Calculated properties

At the HISS level, near-interface Ge dangling bond (back bonds: 2 Ge, 1 O) in SiO2 on Ge(001) (0.6 Å into the Ge from interface 1, total charge 0, reaction: Ge• + HCl → Ge-Cl + H) (remark: one path at one site in one model; the released atom ends up bonded, not free; an end point may not be fully relaxed; may include a change elsewhere in the stack; not checked against measurements) shows an energy change from the isolated neutral dangling bond and gaseous HCl to the final state of 1.18 eV. According to HSE06 hybrid DFT, a Si dangling bond (backed by two Si and one Ge, a centre of the Pb family) near the interface of SiO2 on Si0.5Ge0.5(001) with the in-plane lattice parameter of the Si0.5Ge0.5 fixed to that of Si (0.9 Å into the Si0.5Ge0.5 from interface 1, total charge 0, reaction: Si• + HCl → Si-Cl + H) (remark: one path at one site in one model; the released atom ends up bonded, not free; the products have a lower arrangement; not checked against measurements) has an energy change from the isolated neutral dangling bond and gaseous HCl to the final state of 0.30 eV.